Simulation summary

rhombohedral CdGaPSe (R3m) / r²SCAN / mass density 5.051 g cm⁻³ / nearest-neighbor distance averaged over all atoms 2.450 Å / a-axis lattice constant 4.012 Å / lattice parameter c 20.66 Å / ⟨d⟩ from the P site to its 4 NNs 2.442 Å
trigonal Hg<sub>6</sub>Se<sub>5</sub>Te (P-3m1) / r²SCAN / mass density 9.742 g cm⁻³ / nearest-neighbor distance averaged over all atoms 2.876 Å / a-axis lattice constant 4.096 Å / lattice parameter c 20.25 Å / ⟨d⟩ from the Hg site to its 6 NNs 2.906 Å
MoCo5 (Cmmm) / r²SCAN / mass density 9.524 g cm⁻³ / nearest-neighbor distance averaged over all atoms 2.466 Å / a-axis lattice constant 3.522 Å / cell length b 10.95 Å / lattice parameter c 3.534 Å / ⟨d⟩ from the Co site to its 12 NNs 2.518 Å
hexagonal H<sub>3</sub>KPt (P6<sub>3</sub>/mmc) / GGA-PBEsol / mass density 5.372 g cm⁻³ / nearest-neighbor distance averaged over all atoms 2.020 Å / a-axis lattice constant 5.660 Å / lattice parameter c 5.285 Å / ⟨d⟩ from the Pt site to its 6 NNs 1.811 Å
orthorhombic Be<sub>3</sub>MoN<sub>3</sub> (Cmcm) / r²SCAN / mass density 3.875 g cm⁻³ / nearest-neighbor distance averaged over all atoms 1.730 Å / a-axis lattice constant 7.864 Å / cell length b 11.68 Å / lattice parameter c 3.079 Å / ⟨d⟩ from the Be site to its 5 NNs 1.881 Å
TaTi2 (Fd-3m) / r²SCAN / mass density 8.793 g cm⁻³ / nearest-neighbor distance averaged over all atoms 2.796 Å / a-axis lattice constant 7.477 Å / ⟨d⟩ from the Ti site to its 6 NNs 2.644 Å
hexagonal Sn<sub>2</sub>Ta (P6<sub>2</sub>22) / r²SCAN / mass density 11.27 g cm⁻³ / nearest-neighbor distance averaged over all atoms 2.916 Å / a-axis lattice constant 5.366 Å / lattice parameter c 7.416 Å / minimum nearest-neighbour distance for Sn 2.916 Å
cubic O<sub>7</sub>Si<sub>2</sub>V<sub>2</sub> (Fd-3m) / r²SCAN / mass density 4.724 g cm⁻³ / nearest-neighbor distance averaged over all atoms 1.819 Å / a-axis lattice constant 9.123 Å / ⟨d⟩ from the V site to its 2 NNs 1.975 Å
monoclinic CoFe<sub>2</sub>Pd<sub>3</sub> (P2/m) / r²SCAN / mass density 9.983 g cm⁻³ / nearest-neighbor distance averaged over all atoms 2.656 Å / a-axis lattice constant 4.592 Å / cell length b 2.704 Å / lattice parameter c 6.567 Å / β angle of the conventional unit cell 92.01 deg
rhombohedral AlLiO<sub>6</sub>PbSn (R3) / HSE / mass density 6.837 g cm⁻³ / nearest-neighbor distance averaged over all atoms 1.951 Å / a-axis lattice constant 5.174 Å / lattice parameter c 14.33 Å / ⟨d⟩ from the Li site to its 6 NNs 2.271 Å
rhombohedral LaO<sub>6</sub>Pb<sub>2</sub>Ta (R-3) / HSE / mass density 8.863 g cm⁻³ / nearest-neighbor distance averaged over all atoms 2.144 Å / a-axis lattice constant 6.200 Å / lattice parameter c 14.02 Å / ⟨d⟩ from the Pb site to its 6 NNs 2.571 Å
tetragonal ordered Al<sub>0.8</sub>Ga<sub>0.2</sub>P (I-4) / r²SCAN / mass density 2.701 g cm⁻³ / nearest-neighbor distance averaged over all atoms 2.367 Å / a-axis lattice constant 8.647 Å / lattice parameter c 5.468 Å / ⟨d⟩ from the P site to its 4 NNs 2.368 Å
rhombohedral Al<sub>2</sub>NiTi<sub>2</sub> (R3m) / GGA-PBEsol / mass density 4.610 g cm⁻³ / nearest-neighbor distance averaged over all atoms 2.630 Å / a-axis lattice constant 2.836 Å / ⟨d⟩ from the Ni site to its 6 NNs 2.525 Å
trigonal Cd<sub>2</sub>Te<sub>3</sub>Zn (P3m1) / GGA-PBEsol / mass density 5.805 g cm⁻³ / nearest-neighbor distance averaged over all atoms 2.727 Å / a-axis lattice constant 4.486 Å / lattice parameter c 22.09 Å / ⟨d⟩ from the Te site to its 4 NNs 2.754 Å
tetragonal BiCd<sub>2</sub>Rb<sub>2</sub>Sb (P4mm) / r²SCAN / mass density 5.674 g cm⁻³ / nearest-neighbor distance averaged over all atoms 3.245 Å / a-axis lattice constant 4.956 Å / lattice parameter c 8.655 Å / ⟨d⟩ from the Sb site to its 4 NNs 3.001 Å
tetragonal CaCoNiSi<sub>2</sub> (I-4m2) / GGA-PBEsol / mass density 4.836 g cm⁻³ / nearest-neighbor distance averaged over all atoms 2.420 Å / a-axis lattice constant 3.878 Å / lattice parameter c 9.765 Å / ⟨d⟩ from the Si site to its 5 NNs 2.320 Å
tetragonal PbSe<sub>5</sub>Zn<sub>4</sub> (I4/mmm) / r²SCAN / mass density 6.753 g cm⁻³ / nearest-neighbor distance averaged over all atoms 2.596 Å / a-axis lattice constant 3.967 Å / lattice parameter c 26.98 Å / ⟨d⟩ from the Se site to its 6 NNs 2.770 Å
Hg2Ge2PAs3 (Pc) / r²SCAN / mass density 6.753 g cm⁻³ / nearest-neighbor distance averaged over all atoms 2.451 Å / a-axis lattice constant 6.985 Å / cell length b 8.383 Å / lattice parameter c 7.031 Å / β angle of the conventional unit cell 106.7 deg
IrGa2Al6 (P-62m) / r²SCAN / mass density 5.541 g cm⁻³ / nearest-neighbor distance averaged over all atoms 2.558 Å / a-axis lattice constant 6.895 Å / lattice parameter c 3.592 Å / ⟨d⟩ from the Ir site to its 9 NNs 2.545 Å
orthorhombic Al<sub>4</sub>Ni<sub>2</sub>TiW (Pmm2) / r²SCAN / mass density 6.865 g cm⁻³ / nearest-neighbor distance averaged over all atoms 2.538 Å / a-axis lattice constant 2.783 Å / cell length b 4.366 Å / lattice parameter c 9.097 Å / ⟨d⟩ from the W site to its 12 NNs 2.766 Å
orthorhombic Ag<sub>3</sub>Ni<sub>3</sub>Ru<sub>2</sub> (Pmm2) / GGA-PBEsol / mass density 10.62 g cm⁻³ / nearest-neighbor distance averaged over all atoms 2.563 Å / a-axis lattice constant 4.359 Å / cell length b 5.386 Å / lattice parameter c 4.676 Å / ⟨d⟩ from the Ni site to its 12 NNs 2.674 Å
SbSO (I4/mmm) / r²SCAN / mass density 5.415 g cm⁻³ / nearest-neighbor distance averaged over all atoms 2.196 Å / a-axis lattice constant 3.817 Å / lattice parameter c 14.30 Å / ⟨d⟩ from the Sb site to its 4 NNs 2.271 Å
triclinic CaO<sub>5</sub>Ti<sub>2</sub> (P-1) / r²SCAN / mass density 3.617 g cm⁻³ / nearest-neighbor distance averaged over all atoms 1.898 Å / a-axis lattice constant 5.459 Å / cell length b 5.796 Å / lattice parameter c 7.165 Å / average distance from the Ti site to its first coordination shell 1.908 Å
CsCl-type iron monoaluminide, [110] axis strained uniaxially by -2% / GGA-PBEsol / mass density 6.028 g cm⁻³ / nearest-neighbor distance averaged over all atoms 2.441 Å / smallest first-neighbour distance of aluminum 2.441 Å / maximum distance from Al to its first-shell neighbors 2.472 Å / average transverse strain 0.537 % [observed: unstrained FeAl (Pm-3m): density 5.6 g/cm³]
monoclinic C<sub>4</sub>O<sub>6</sub> (P2<sub>1</sub>/c) / rVV10 / mass density 2.147 g cm⁻³ / nearest-neighbor distance averaged over all atoms 1.290 Å / a-axis lattice constant 4.727 Å / cell length b 5.834 Å / lattice parameter c 9.074 Å / β angle of the conventional unit cell 117.1 deg
rhombohedral AlLuO<sub>3</sub> (R-3c) / r²SCAN / mass density 6.501 g cm⁻³ / nearest-neighbor distance averaged over all atoms 1.818 Å / a-axis lattice constant 5.363 Å / lattice parameter c 15.38 Å / ⟨d⟩ from the Al site to its 3 NNs 1.715 Å [observed: AlLuO3 (perovskite, Pnma): density 8.3 g/cm³ (single crystal, Ce-activated)]
MgPb3Se2Te2 (Cmmm) / r²SCAN / mass density 7.293 g cm⁻³ / nearest-neighbor distance averaged over all atoms 3.051 Å / a-axis lattice constant 8.780 Å / cell length b 12.59 Å / lattice parameter c 4.362 Å / ⟨d⟩ from the Pb site to its 6 NNs 3.157 Å
trigonal AsCaO<sub>6</sub>V (P312) / HSE / mass density 4.126 g cm⁻³ / nearest-neighbor distance averaged over all atoms 1.892 Å / a-axis lattice constant 4.904 Å / lattice parameter c 5.062 Å / ⟨d⟩ from the Ca site to its 6 NNs 2.401 Å
cubic LaPd<sub>2</sub> (Fd-3m) / r²SCAN (remark: doubtful: two programs disagree under PBEsol) / mass density 9.721 g cm⁻³ / nearest-neighbor distance averaged over all atoms 2.929 Å / a-axis lattice constant 7.833 Å / ⟨d⟩ from the La site to its 16 NNs 3.284 Å
triclinic Co<sub>2</sub>Cu<sub>2</sub>Ni (P-1), ordered, space group P-1, 50% unlike pairs / GGA-PBEsol / mass density 9.380 g cm⁻³ / nearest-neighbor distance averaged over all atoms 2.447 Å / a-axis lattice constant 4.257 Å / cell length b 4.334 Å / lattice parameter c 6.520 Å
rhombohedral CdCl<sub>6</sub>In<sub>2</sub>Sr (R3) / GGA-PBEsol / mass density 3.598 g cm⁻³ / nearest-neighbor distance averaged over all atoms 2.740 Å / a-axis lattice constant 7.492 Å / lattice parameter c 18.30 Å / ⟨d⟩ from the Sr site to its 6 NNs 2.852 Å
Ca3ZnTaNbO9 (P3m1) / HSE / mass density 5.269 g cm⁻³ / nearest-neighbor distance averaged over all atoms 2.035 Å / a-axis lattice constant 5.587 Å / lattice parameter c 7.035 Å / ⟨d⟩ from the Ca site to its 12 NNs 2.838 Å